DFT results

r2SCAN meta-GGA gives SrMg₂P₂ (P3̄m1, trigonal) an energy of formation of -1.2 eV/atom.